First-principles data

At the TASK level, BeGeN₂ (space group No. 26) shows a theoretical E_g^dir − E_g (TASK) of 0.00 eV.